Simulation summary

| Formula | Symmetry | System | Method | Remark | Result |
|---|---|---|---|---|---|
| the reaction SiN* → N* + Si* on Al/Ni-terminated NiAl(110) | - | - | RPBE//rev-vdW-DF2 | - | forward barrier Ea,fwd, referenced to the adsorbed reactant 1.04 eV |
| aqueous [Hf(C3H4O3)(OH)2(H2O)3] | - | pentagonal bipyramidal, singlet, ligand bound by 1 alcohol O and 1 carboxyl O; ligand, in any protonation state: L-lactate | B3LYP-D4/C-PCM with no outer waters | - | highest harmonic vibrational frequency 3855 cm⁻¹ |
| Ge on Se's site in free-standing monolayer 2H-MoSe2 | - | - | r2SCAN+rVV10 | the carrier is lower when delocalised; such values missed their lab check | ε(+/0) − Ev -0.33 eV; Ec − ε(+/0) 1.90 eV; Fermi-level position of the +1/0 charge-state transition, with the vacuum level as zero -5.91 eV |
| Ru(0001) (clean surface) | - | reaction Ru(EtCp)2 → Ru(EtCp)* + EtCp* (Ru(EtCp)2 = bis(ethylcyclopentadienyl)ruthenium), supercell area of 1.01 nm² | rev-vdW-DF2//r2SCAN+rVV10 | r2SCAN+rVV10 missed its lab check on barriers; a higher saddle may lie on the way; a structure isn't fully relaxed; crowded by its periodic images; the adsorbed molecule has a nearly broken bond | barrier height measured from the adsorbed state 1.63 eV |
| β-trisilicon tetranitride | - | Ir dopant on a Si site, N↑ − N↓ equivalent to 1 μB at q = -2 and 0 μB at q = -3, higher-lying local minimum at q = -2 | DD-r2SCAN | the spin is unsure | configuration-coordinate difference ΔQ between the q = -2 and q = -3 equilibrium geometries 4.84 amu^½ Å; maximum ionic displacement between the -2 and -3 charge states 0.74 Å |
| the reaction AlBr2Cl* → AlBrCl* + Br* on Al/Sc-terminated Al3Sc(111) | - | - | rev-vdW-DF2 | this method missed its lab check | forward barrier Ea,fwd, referenced to the adsorbed reactant 0.12 eV; apparent activation barrier, referenced to the gas-phase reactant -1.88 eV |
| cubic aluminium | Fm-3m, no. 225 | [010]-oriented step edge on the (100) face, unreconstructed, monatomic step, from vicinal (501), terrace width 10.0 Å | r2SCAN+rVV10 on rescaled PBEsol geometries | rough, as it depends on the slab's thickness; such dipoles came out smaller than the few measured ones | step-edge dipole p_step per unit cell along the step (positive if the work function drops) 0.073 D |
| an isolated pair of neutral K and Sb atoms | - | lowest electronic state found, relative to the separate atoms | scalar-relativistic PBE0 | not checked against measurements | interaction potential at an internuclear distance of 0.25 Å 10029.0 eV; interaction potential at an internuclear distance of 0.3 Å 6628.5 eV; interaction potential at an internuclear distance of 0.35 Å 4472.9 eV; interaction potential at an internuclear distance of 0.4 Å 3143.4 eV; interaction potential at an internuclear distance of 0.45 Å 2285.9 eV; interaction potential at an internuclear distance of 0.5 Å 1713.6 eV |